Relaxed structures from a DFT study of interstitial H near the interface of orthorhombic Hf0.5Zr0.5O2(100) on amorphous Al2O3

They can include metastable forms and reference structures, such as a clean host or a free molecule. Learned potentials proposed many of the starting structures, and made any amorphous part.

A periodic cell (Al54HHf25O181Zr25, charge +1), relaxed in r2SCAN:
286
Lattice="11.3069 0 0 0.0483 11.343 0 0 0 24.4208" pbc="T T T"
O 7.114 3.952 0.037
O 6.195 1.581 0.082
O 3.626 8.173 0.106
O 7.509 8.696 0.131
O 4.508 10.743 0.084
O 1.397 3.404 0.158
O 4.689 4.467 0.225
O 8.627 6.117 0.159
O 10.091 10.069 0.383
O 8.972 2.161 0.478
O 11.136 6.445 0.503
O 1.833 10.985 0.517
Zr 6.429 11.092 0.96
Zr 1.915 1.648 1.144
Zr 4.146 6.382 1.066
Zr 8.867 4.244 1.152
Zr 11.11 8.31 1.244
Hf 1.079 5.06 1.419
Hf 5.542 3.028 1.462
Hf 7.555 7.207 1.519
Hf 3.262 9.726 1.468
Hf 9.879 0.613 1.551
O 3.794 1.803 1.797
O 8.179 10.938 1.964
O 10.657 4.027 2.063
O 1.562 8.59 2.063
O 5.936 6.156 2.231
O 9.447 7.913 2.419
O 0.421 1.127 2.497
O 2.798 5.63 2.528
O 5.097 10.206 2.472
O 7.313 3.401 2.558
O 6.073 1.205 2.698
O 3.876 7.988 2.728
O 1.637 3.387 2.778
O 8.376 5.66 2.796
O 10.583 10.263 2.857
O 0.376 6.405 3.087
O 7.102 8.532 3.112
O 2.652 10.927 3.123
O 9.397 1.757 3.211
O 4.878 3.924 3.217
Zr 4.356 0.634 3.73
Zr 8.814 9.654 3.718
Zr 11.153 2.885 3.787
Zr 2.121 7.424 3.794
Zr 6.594 5.12 3.873
Hf 7.563 1.837 4.079
Hf 3.075 4.077 4.118
Hf 9.887 6.363 4.079
Hf 5.335 8.648 4.095
Hf 0.811 10.891 4.101
O 3.172 2.012 4.622
O 0.945 8.853 4.643
O 7.718 11.112 4.623
O 10.006 4.331 4.658
O 5.444 6.608 4.699
O 0.148 1.272 5.135
O 2.414 5.818 5.133
O 9.219 8.089 5.094
O 4.691 10.384 5.126
O 6.942 3.524 5.194
O 5.803 1.3 5.369
O 1.313 3.545 5.408
O 8.097 5.827 5.384
O 3.558 8.122 5.381
O 10.365 10.365 5.431
O 8.845 2.015 5.83
O 4.349 4.283 5.842
O 11.133 6.557 5.811
O 6.628 8.845 5.809
O 2.088 11.073 5.839
Zr 1.954 1.781 6.413
Zr 8.752 4.08 6.422
Zr 4.23 6.36 6.415
Zr 11.012 8.626 6.406
Zr 6.511 10.9 6.395
Hf 9.985 0.609 6.728
Hf 0.969 5.138 6.73
Hf 7.77 7.416 6.717
Hf 3.264 9.691 6.746
Hf 5.501 2.87 6.751
O 3.793 1.704 7.295
O 10.589 3.975 7.303
O 6.087 6.248 7.255
O 1.545 8.569 7.292
O 8.324 10.811 7.307
O 0.459 1.103 7.749
O 2.739 5.649 7.726
O 7.269 3.404 7.782
O 9.529 7.944 7.769
O 5.056 10.193 7.805
O 6.156 1.147 8.036
O 8.458 5.667 7.997
O 3.908 7.949 8.007
O 10.659 10.195 8.033
O 1.617 3.381 8.058
O 9.405 1.757 8.491
O 4.901 3.97 8.495
O 0.38 6.283 8.457
O 7.17 8.502 8.461
O 2.689 10.799 8.503
Zr 4.393 0.579 9.049
Zr 6.625 5.16 9.025
Zr 2.126 7.383 9.016
Zr 11.113 2.86 9.062
Zr 8.851 9.713 9.083
Hf 0.828 10.825 9.303
Hf 7.608 1.858 9.422
Hf 3.099 4.01 9.369
Hf 9.888 6.392 9.355
Hf 5.389 8.579 9.406
O 5.368 6.537 9.834
O 3.194 1.966 9.938
O 0.936 8.812 9.918
O 10.065 4.366 9.999
O 7.715 11.176 9.969
O 0.189 1.19 10.33
O 2.435 5.73 10.26
O 6.995 3.583 10.384
O 9.305 8.115 10.425
O 4.742 10.331 10.516
O 8.062 5.89 10.556
O 10.307 10.44 10.635
O 5.739 1.348 10.713
O 1.31 3.478 10.732
O 3.523 8.063 10.674
O 6.785 8.896 11.017
O 8.887 2.028 11.174
O 4.356 4.239 11.223
O 11.124 6.611 11.19
O 2.107 10.918 11.195
Zr 1.891 1.561 11.547
Zr 4.104 6.277 11.65
Zr 8.634 4.17 11.665
Zr 11.066 8.762 11.651
Zr 6.526 10.872 11.702
Hf 0.811 5.061 11.895
Hf 7.892 7.429 11.964
Hf 3.392 9.553 12.103
Hf 10.022 0.626 12.168
Hf 5.359 2.756 12.194
O 5.918 6.833 12.352
O 10.465 4.127 12.667
O 8.45 10.697 12.703
O 3.445 1.996 12.765
O 2.353 5.937 12.757
O 1.509 8.548 12.8
O 0.397 1.644 12.955
O 7.099 3.422 12.991
O 8.344 5.729 13.114
O 9.684 8.101 13.144
O 11.11 10.368 13.126
O 6.134 0.944 13.214
O 5.2 9.823 13.19
O 3.821 7.723 13.445
O 7.392 8.288 13.829
O 9.424 1.986 13.923
O 1.376 3.884 13.931
Al 5.635 7.822 13.875
O 2.864 10.475 13.89
Al 10.971 2.984 13.957
O 4.419 3.852 14.135
Al 2.107 7.186 14.055
Al 8.691 9.531 14.072
Al 2.915 2.928 14.186
Al 1.2 9.94 14.192
Al 7.912 2.738 14.375
O 0.309 6.386 14.49
Al 7.688 5.747 14.743
Al 6.412 0.353 14.837
O 5.945 6.118 14.83
Al 10.178 7.374 14.753
Al 4.22 9.976 14.97
Al 4.478 5.21 15.211
O 1.578 8.446 15.299
O 7.794 10.579 15.264
O 8.085 4.154 15.439
Al 0.968 4.975 15.409
O 2.763 5.859 15.393
O 10.04 9.075 15.419
O 6.992 1.83 15.521
O 5.281 8.562 15.462
O 2.397 2.123 15.563
O 10.809 3.878 15.604
O 0.787 11.004 15.641
O 8.903 6.625 15.746
O 5.075 11.336 15.803
Al 1.685 0.925 16.501
O 3.245 9.944 16.506
Al 11.031 9.989 16.59
Al 9.373 3.997 16.661
Al 6.181 8.196 16.916
Al 2.217 8.654 16.948
O 4.446 4.917 16.976
Al 8.237 10.337 16.952
Al 7.326 1.994 17.212
O 1.162 5.245 17.237
O 9.075 2.339 17.29
O 7.886 8.659 17.317
Al 2.913 5.686 17.488
O 6.614 6.511 17.479
O 9.831 10.935 17.454
Al 4.342 10.996 17.455
O 0.502 1.415 17.748
Al 8.57 6.907 17.664
O 7.276 0.292 17.776
O 3.084 7.41 17.836
O 0.735 9.199 17.824
O 2.826 0.657 17.853
O 6.436 3.218 17.946
Al 5.95 4.862 17.906
O 5.333 9.364 17.901
O 8.999 5.099 17.992
Al 10.146 1.236 18.192
O 10.321 7.195 18.218
Al 0.16 5.857 18.569
H 5.055 7.294 18.848
O 5.009 0.092 19.101
Al 1.667 1.106 19.172
O 3.105 5.401 19.337
Al 11.318 8.367 19.291
Al 6.979 0.075 19.51
O 1.133 6.997 19.499
Al 4.99 9.469 19.596
O 1.679 2.865 19.738
O 5.847 4.981 19.675
O 8.027 6.816 19.73
O 10.188 2.122 19.766
O 10.844 4.738 19.778
Al 2.887 7.274 19.827
O 5.098 7.536 19.79
O 3.239 9.187 19.888
Al 9.053 5.136 19.977
O 0.538 11.204 19.979
O 8.773 0.179 20.061
O 9.825 8.926 20.148
Al 3.052 3.9 20.244
O 6.78 1.624 20.331
O 4.446 2.832 20.276
O 8.101 3.708 20.3
Al 0.084 3.203 20.414
Al 6.26 3.383 20.445
Al 6.411 6.438 20.386
O 6.507 9.981 20.378
O 2.767 0.562 20.517
Al 4.455 1.08 20.469
Al 8.591 1.987 20.636
Al 10.262 10.614 20.679
Al 2.049 10.265 20.765
O 0.839 8.942 20.967
Al 8.943 7.708 21.185
O 9.314 5.983 21.589
O 3.041 7.173 21.778
O 2.528 4.293 21.939
O 5.015 0.27 21.965
O 0.218 2.752 22.117
O 6.399 6.256 22.095
O 7.75 8.683 22.073
Al 6.348 10.277 22.126
O 6.214 3.513 22.265
O 8.732 2.071 22.395
O 0.48 6.353 22.43
Al 0.292 8.114 22.416
O 2.785 10.107 22.424
O 10.319 10.576 22.423
O 5.296 8.867 22.517
Al 2.135 5.894 22.654
Al 3.592 8.562 22.809
Al 1.797 2.973 22.916
O 9.886 7.994 22.893
Al 3.655 0.137 23.127
Al 6.591 7.777 23.145
Al 10.07 5.99 23.312
O 2.752 1.603 23.381
Al 7.283 2.484 23.392
Al 10.184 2.459 23.425
Al 6.035 4.962 23.417
Al 8.858 9.585 23.431
O 7.458 10.873 23.385
O 10.042 4.214 23.777
O 0.836 8.932 23.837
Al 0.269 10.676 23.834
O 11.156 1.097 24.239
O 5.919 6.67 24.343
O 2.425 5.838 24.375

A periodic cell (Al54HHf25O181Zr25, charge +1), relaxed in r2SCAN:
286
Lattice="11.3069 0 0 0.0483 11.343 0 0 0 24.4208" pbc="T T T"
O 7.102 3.947 0
O 6.17 1.588 0.062
O 3.607 8.171 0.117
O 7.514 8.678 0.107
O 4.482 10.759 0.089
O 1.358 3.393 0.177
O 4.681 4.47 0.213
O 8.611 6.106 0.15
O 10.076 10.065 0.375
O 8.989 2.163 0.509
O 11.122 6.445 0.502
O 1.813 10.979 0.517
Zr 6.415 11.1 0.946
Zr 8.851 4.236 1.142
Zr 4.134 6.377 1.058
Zr 1.904 1.637 1.151
Zr 11.098 8.311 1.238
Hf 1.06 5.063 1.423
Hf 9.869 0.602 1.548
Hf 5.529 3.035 1.45
Hf 7.548 7.205 1.504
Hf 3.249 9.726 1.469
O 3.783 1.811 1.794
O 8.164 10.933 1.958
O 10.638 4.042 2.073
O 1.548 8.592 2.065
O 5.926 6.156 2.215
O 9.435 7.909 2.411
O 0.407 1.124 2.496
O 7.3 3.402 2.542
O 2.788 5.63 2.525
O 5.088 10.206 2.469
O 6.064 1.208 2.687
O 3.865 7.99 2.732
O 1.623 3.385 2.782
O 8.363 5.66 2.791
O 10.574 10.254 2.856
O 0.368 6.408 3.088
O 7.091 8.528 3.104
O 2.641 10.938 3.118
O 9.388 1.749 3.216
O 4.868 3.928 3.209
Zr 4.351 0.634 3.725
Zr 8.8 9.648 3.711
Zr 11.139 2.883 3.784
Zr 2.114 7.423 3.792
Zr 6.584 5.121 3.863
Hf 7.555 1.835 4.071
Hf 3.066 4.077 4.114
Hf 9.876 6.359 4.072
Hf 5.327 8.648 4.09
Hf 0.8 10.888 4.101
O 3.169 2.013 4.621
O 0.943 8.853 4.646
O 7.71 11.11 4.618
O 9.998 4.33 4.66
O 5.437 6.607 4.691
O 0.143 1.27 5.134
O 2.409 5.816 5.132
O 9.214 8.086 5.089
O 4.685 10.384 5.124
O 6.937 3.523 5.183
O 5.798 1.298 5.364
O 1.306 3.543 5.408
O 8.09 5.825 5.38
O 3.554 8.12 5.383
O 10.36 10.363 5.431
O 8.837 2.011 5.829
O 4.345 4.282 5.838
O 11.127 6.555 5.809
O 6.624 8.843 5.804
O 2.084 11.071 5.837
Zr 1.951 1.779 6.409
Zr 8.748 4.078 6.416
Zr 4.227 6.357 6.412
Zr 11.009 8.622 6.403
Zr 6.508 10.898 6.39
Hf 9.98 0.607 6.724
Hf 5.497 2.869 6.745
Hf 0.965 5.137 6.726
Hf 7.766 7.414 6.712
Hf 3.261 9.69 6.744
O 3.79 1.702 7.295
O 10.585 3.974 7.302
O 6.083 6.247 7.251
O 1.541 8.57 7.294
O 8.319 10.807 7.307
O 0.457 1.099 7.745
O 2.737 5.648 7.724
O 7.264 3.402 7.774
O 9.526 7.941 7.766
O 5.055 10.19 7.806
O 6.155 1.144 8.033
O 8.456 5.664 7.993
O 3.906 7.948 8.008
O 10.654 10.192 8.034
O 1.616 3.378 8.056
O 9.403 1.757 8.487
O 4.899 3.968 8.492
O 0.38 6.282 8.455
O 7.167 8.498 8.459
O 2.69 10.798 8.505
Zr 4.394 0.577 9.047
Zr 6.625 5.157 9.02
Zr 2.125 7.38 9.015
Zr 11.111 2.857 9.057
Zr 8.847 9.707 9.082
Hf 0.826 10.819 9.297
Hf 7.607 1.856 9.416
Hf 3.098 4.007 9.366
Hf 9.887 6.389 9.351
Hf 5.389 8.576 9.406
O 5.367 6.534 9.831
O 3.196 1.964 9.939
O 0.939 8.81 9.917
O 10.066 4.364 9.997
O 7.721 11.176 9.97
O 0.191 1.184 10.324
O 2.438 5.727 10.261
O 7.003 3.581 10.374
O 9.313 8.11 10.425
O 4.747 10.327 10.524
O 8.062 5.889 10.554
O 10.308 10.436 10.636
O 5.743 1.343 10.709
O 1.31 3.474 10.728
O 3.524 8.062 10.678
O 6.801 8.897 11.01
O 8.891 2.023 11.172
O 4.36 4.235 11.224
O 11.133 6.61 11.187
O 2.112 10.909 11.201
Zr 1.888 1.553 11.54
Zr 4.114 6.276 11.646
Zr 11.073 8.761 11.65
Zr 8.637 4.166 11.661
Zr 6.535 10.867 11.7
Hf 0.82 5.061 11.886
Hf 7.9 7.425 11.963
Hf 3.403 9.549 12.113
Hf 10.02 0.616 12.165
Hf 5.355 2.744 12.191
O 5.923 6.852 12.342
O 10.474 4.128 12.661
O 8.457 10.683 12.707
O 3.441 1.975 12.762
O 2.365 5.921 12.763
O 1.515 8.54 12.804
O 0.392 1.639 12.952
O 7.094 3.417 12.979
O 8.355 5.723 13.108
O 9.701 8.094 13.146
O 11.121 10.365 13.128
O 6.134 0.931 13.212
O 5.22 9.795 13.204
O 3.827 7.713 13.45
O 7.413 8.262 13.848
O 9.414 1.995 13.922
Al 10.963 2.979 13.947
O 1.381 3.866 13.938
Al 5.645 7.83 13.882
O 2.878 10.457 13.904
Al 2.115 7.185 14.043
O 4.428 3.815 14.125
Al 8.699 9.521 14.082
Al 2.916 2.901 14.185
Al 1.208 9.931 14.198
Al 7.9 2.746 14.372
O 0.339 6.377 14.495
Al 7.709 5.776 14.742
Al 10.21 7.373 14.749
Al 6.413 0.344 14.84
O 5.959 6.105 14.789
Al 4.231 9.958 14.998
Al 4.524 5.182 15.172
O 1.593 8.433 15.304
O 7.804 10.575 15.268
O 8.061 4.167 15.437
Al 0.961 4.945 15.401
O 2.798 5.834 15.389
O 10.054 9.066 15.425
O 6.973 1.838 15.514
O 5.288 8.534 15.491
O 2.402 2.114 15.574
O 10.797 3.882 15.598
O 8.958 6.608 15.747
O 0.792 10.983 15.654
O 5.079 11.329 15.808
Al 1.682 0.914 16.503
O 3.259 9.935 16.526
Al 9.358 4.011 16.649
Al 11.037 9.969 16.61
O 4.502 4.923 16.949
Al 6.159 8.174 16.979
Al 2.224 8.655 16.957
Al 8.237 10.324 16.961
Al 7.324 1.987 17.204
O 1.214 5.199 17.242
O 9.072 2.345 17.251
Al 2.945 5.72 17.307
O 7.893 8.649 17.334
O 6.694 6.486 17.4
O 9.837 10.923 17.462
Al 4.352 11.003 17.484
O 0.487 1.417 17.738
Al 8.589 6.902 17.661
O 7.315 0.301 17.772
Al 6.046 4.874 17.83
O 3.086 7.383 17.805
O 0.735 9.161 17.837
O 2.794 0.627 17.861
O 5.364 9.417 17.918
O 6.458 3.214 17.974
O 8.956 5.085 17.992
Al 10.128 1.24 18.152
O 10.363 7.13 18.262
Al 0.222 5.819 18.592
O 5.053 0.258 19.019
Al 1.635 1.072 19.166
Al 0.069 8.306 19.325
H 4.301 5.24 19.433
O 3.281 5.297 19.37
Al 6.9 0.084 19.484
O 1.254 6.925 19.504
O 5.779 5.003 19.615
Al 4.997 9.258 19.6
O 10.133 2.083 19.748
O 1.612 2.839 19.735
O 7.979 6.818 19.713
O 10.828 4.707 19.762
Al 3.036 7.353 19.81
O 3.212 9.242 19.825
O 4.967 7.503 19.867
Al 9.025 5.141 19.959
O 0.519 11.186 19.984
O 8.706 0.138 20.104
O 9.849 8.887 20.137
O 4.42 2.83 20.284
O 8.073 3.71 20.291
Al 2.972 3.776 20.32
Al 6.315 6.514 20.337
O 6.759 1.63 20.352
Al 0.015 3.165 20.415
Al 6.242 3.384 20.406
O 6.413 9.999 20.368
O 2.752 0.57 20.514
Al 4.448 1.068 20.45
Al 8.547 1.958 20.64
Al 10.221 10.594 20.659
Al 2.038 10.264 20.76
O 0.861 8.901 20.956
Al 8.914 7.699 21.16
O 9.31 5.982 21.562
O 3.032 7.176 21.799
O 4.996 0.296 21.972
O 2.459 4.277 21.951
O 7.735 8.701 22.039
O 0.167 2.725 22.114
O 6.405 6.257 22.058
Al 6.32 10.29 22.118
O 6.159 3.539 22.227
O 8.685 2.075 22.403
O 0.455 6.351 22.426
Al 0.266 8.113 22.411
O 2.777 10.103 22.415
O 10.313 10.55 22.406
O 5.287 8.889 22.557
Al 2.11 5.906 22.654
Al 3.585 8.56 22.821
Al 1.727 2.958 22.941
O 9.86 7.982 22.89
Al 3.634 0.144 23.122
Al 6.583 7.776 23.117
Al 7.201 2.499 23.331
Al 10.05 5.988 23.3
O 2.714 1.603 23.379
Al 10.139 2.447 23.436
Al 6.026 4.984 23.393
Al 8.841 9.577 23.417
O 7.436 10.869 23.385
O 10.027 4.21 23.767
O 0.82 8.926 23.83
Al 0.251 10.67 23.824
O 11.136 1.084 24.226
O 5.902 6.67 24.316
O 2.407 5.826 24.373

A periodic cell (Al54HHf25O181Zr25, charge -1), relaxed in r2SCAN:
286
Lattice="11.3069 0 0 0.0483 11.343 0 0 0 24.4208" pbc="T T T"
O 6.192 1.612 0.062
O 3.597 8.196 0.107
O 7.479 8.728 0.123
O 4.476 10.793 0.098
O 1.384 3.425 0.194
O 4.685 4.49 0.201
O 8.612 6.134 0.206
O 10.061 10.118 0.381
O 9.021 2.194 0.541
O 1.813 10.999 0.525
O 11.118 6.494 0.551
Zr 6.42 11.111 0.935
Zr 4.126 6.395 1.042
Zr 1.904 1.66 1.152
Zr 8.842 4.252 1.166
Zr 11.085 8.378 1.244
Hf 5.534 3.053 1.443
Hf 1.056 5.088 1.438
Hf 7.524 7.232 1.51
Hf 3.249 9.742 1.466
Hf 9.872 0.631 1.558
O 3.786 1.836 1.798
O 8.162 10.96 1.966
O 10.633 4.071 2.101
O 1.546 8.604 2.069
O 5.915 6.163 2.223
O 9.431 7.93 2.418
O 0.409 1.142 2.509
O 7.298 3.416 2.548
O 2.794 5.644 2.527
O 5.091 10.219 2.467
O 6.063 1.225 2.689
O 3.865 8.006 2.729
O 1.621 3.405 2.796
O 8.348 5.683 2.817
O 10.585 10.257 2.853
O 0.378 6.403 3.128
O 7.091 8.547 3.117
O 2.644 10.951 3.122
O 9.39 1.763 3.239
O 4.87 3.937 3.213
Zr 4.353 0.65 3.726
Zr 8.807 9.66 3.718
Zr 11.143 2.9 3.801
Zr 2.116 7.434 3.798
Zr 6.577 5.134 3.876
Hf 7.551 1.844 4.08
Hf 3.07 4.088 4.121
Hf 9.875 6.366 4.083
Hf 5.323 8.664 4.094
Hf 0.804 10.903 4.108
O 3.167 2.023 4.622
O 0.944 8.865 4.649
O 7.707 11.12 4.619
O 9.995 4.338 4.679
O 5.439 6.621 4.699
O 0.143 1.281 5.142
O 2.414 5.826 5.136
O 9.214 8.096 5.093
O 4.684 10.397 5.121
O 6.938 3.534 5.195
O 5.799 1.309 5.372
O 1.31 3.553 5.421
O 8.091 5.832 5.401
O 3.556 8.13 5.381
O 10.356 10.374 5.424
O 8.829 2.018 5.843
O 4.353 4.289 5.843
O 11.122 6.563 5.824
O 6.622 8.85 5.81
O 2.085 11.081 5.836
Zr 1.952 1.788 6.425
Zr 8.744 4.085 6.438
Zr 4.231 6.367 6.424
Zr 11.004 8.632 6.412
Zr 6.511 10.907 6.402
Hf 9.977 0.614 6.735
Hf 0.96 5.145 6.742
Hf 7.762 7.421 6.729
Hf 3.261 9.697 6.748
Hf 5.501 2.876 6.764
O 3.794 1.712 7.29
O 10.581 3.978 7.313
O 6.085 6.244 7.262
O 1.543 8.57 7.289
O 8.322 10.807 7.304
O 0.456 1.103 7.745
O 2.737 5.651 7.72
O 7.268 3.406 7.8
O 9.526 7.942 7.769
O 5.054 10.198 7.793
O 6.158 1.151 8.046
O 8.451 5.67 8.018
O 3.91 7.95 8.002
O 10.656 10.194 8.022
O 1.61 3.385 8.07
O 9.4 1.753 8.498
O 4.901 3.975 8.5
O 0.377 6.281 8.465
O 7.166 8.506 8.459
O 2.688 10.805 8.49
Zr 2.132 7.38 9.021
Zr 4.406 0.568 9.059
Zr 11.102 2.863 9.085
Zr 6.634 5.148 9.051
Zr 8.852 9.702 9.096
Hf 0.827 10.82 9.298
Hf 3.1 4.004 9.38
Hf 9.89 6.378 9.385
Hf 5.397 8.576 9.424
Hf 7.616 1.85 9.466
O 5.377 6.531 9.836
O 3.203 1.963 9.922
O 0.931 8.8 9.906
O 10.058 4.356 10.015
O 7.711 11.161 9.97
O 0.201 1.186 10.315
O 2.437 5.724 10.251
O 6.982 3.58 10.421
O 9.295 8.099 10.427
O 4.744 10.323 10.489
O 8.066 5.875 10.591
O 10.308 10.426 10.609
O 5.74 1.329 10.737
O 1.317 3.471 10.744
O 3.524 8.063 10.661
O 6.768 8.868 11.029
O 8.889 2.015 11.179
O 4.354 4.223 11.236
O 11.123 6.587 11.206
O 2.109 10.908 11.164
Zr 1.913 1.545 11.537
Zr 4.113 6.278 11.644
Zr 11.059 8.746 11.642
Zr 8.617 4.198 11.748
Zr 6.516 10.849 11.74
Hf 0.828 5.043 11.934
Hf 7.872 7.388 12.036
Hf 3.384 9.55 12.114
Hf 10.017 0.598 12.171
Hf 5.383 2.75 12.217
O 5.902 6.805 12.375
O 10.468 4.09 12.691
O 2.391 5.94 12.735
O 8.46 10.667 12.705
O 3.483 1.928 12.754
O 1.497 8.52 12.793
O 0.433 1.587 12.93
O 7.133 3.371 13.013
O 9.67 8.077 13.116
O 5.136 9.944 13.149
O 11.116 10.343 13.088
O 6.217 0.95 13.244
O 8.25 5.705 13.217
O 3.831 7.746 13.424
O 1.448 3.85 13.835
O 7.334 8.335 13.812
O 9.478 1.868 13.893
Al 11.034 2.909 13.931
O 2.807 10.476 13.882
Al 5.627 7.737 13.952
O 4.45 3.772 14.148
Al 2.133 7.169 14.052
Al 8.662 9.512 14.099
Al 2.938 2.852 14.179
Al 1.161 9.923 14.205
Al 7.976 2.635 14.359
O 0.37 6.318 14.413
Al 10.273 7.367 14.676
O 5.913 6.103 14.846
Al 6.401 0.351 14.885
Al 4.163 10.046 14.986
Al 7.694 5.646 15.062
Al 4.482 5.146 15.224
O 2.796 5.826 15.343
O 1.559 8.426 15.293
O 7.762 10.546 15.295
O 8.363 4.006 15.367
Al 1.044 4.919 15.393
O 5.213 8.636 15.442
O 10.054 9.065 15.358
O 6.994 1.841 15.546
O 2.316 2.065 15.525
O 11.002 3.68 15.572
O 0.714 10.988 15.635
O 9.068 6.633 15.658
O 4.965 0.069 15.797
Al 1.573 0.918 16.523
O 3.188 10.01 16.516
Al 9.592 3.783 16.641
Al 10.979 9.957 16.601
O 4.442 4.802 16.965
O 7.291 5.657 17.03
Al 5.914 8.238 17.011
Al 2.189 8.685 16.955
Al 8.143 10.189 16.994
Al 7.333 1.947 17.241
O 1.196 5.227 17.212
O 7.708 8.482 17.269
O 9.075 2.227 17.367
Al 2.938 5.678 17.51
Al 8.698 6.742 17.482
O 9.743 10.787 17.488
Al 4.282 11.103 17.497
H 5.462 6.914 17.694
O 7.25 0.232 17.751
O 0.369 1.342 17.781
Al 6.011 4.763 17.837
O 9.694 5.034 17.836
O 3.022 7.416 17.789
O 0.725 9.233 17.832
O 2.728 0.709 17.87
O 5.273 9.577 17.947
O 6.394 3.063 18.11
O 10.287 7.305 18.178
Al 10.033 1.063 18.38
Al 11.308 5.794 18.484
O 5.009 0.432 19.013
Al 1.571 1.144 19.181
O 3.115 5.4 19.33
Al 11.313 8.333 19.276
Al 6.793 0.156 19.444
O 1.11 6.961 19.45
O 5.846 4.979 19.59
Al 4.939 9.242 19.619
O 1.638 2.907 19.742
O 8.002 6.707 19.737
O 10.215 2.189 19.831
Al 2.959 7.263 19.751
O 3.16 9.246 19.831
O 8.858 0.237 19.909
O 10.837 4.867 20.011
O 4.939 7.541 19.977
O 0.478 11.214 19.982
Al 3.024 3.932 20.248
Al 9.053 5.172 20.206
O 9.789 8.899 20.175
O 4.41 2.872 20.326
Al 6.252 3.371 20.319
O 8.11 3.729 20.271
Al 6.262 6.472 20.312
O 6.368 10.066 20.349
O 6.845 1.618 20.43
O 2.683 0.596 20.529
Al 4.35 1.129 20.467
Al 0.075 3.284 20.473
Al 8.617 2.017 20.647
Al 2.004 10.276 20.741
Al 10.239 10.581 20.673
O 0.782 8.966 20.967
Al 8.858 7.719 21.177
O 9.198 6.036 21.751
O 2.953 7.217 21.814
O 4.951 0.337 21.969
O 2.483 4.33 21.95
O 7.692 8.735 22.041
O 6.353 6.289 22.063
Al 6.276 10.339 22.102
O 0.21 2.782 22.168
O 6.191 3.566 22.195
O 8.721 2.115 22.425
Al 0.238 8.143 22.413
O 2.74 10.134 22.418
O 10.257 10.617 22.419
O 0.41 6.385 22.479
O 5.25 8.942 22.571
Al 2.074 5.933 22.653
Al 3.544 8.584 22.799
Al 1.784 3.014 22.944
O 9.839 8.055 22.942
Al 3.607 0.159 23.128
Al 6.535 7.811 23.105
Al 7.194 2.526 23.291
O 2.727 1.635 23.41
Al 6.028 4.997 23.362
Al 10.047 6.042 23.387
Al 8.818 9.614 23.417
O 7.41 10.904 23.367
Al 10.174 2.495 23.456
O 10.046 4.252 23.821
O 0.799 8.97 23.83
Al 0.235 10.709 23.816
O 11.153 1.116 24.245
O 5.909 6.701 24.334
O 7.109 3.966 24.411
O 2.391 5.853 24.38
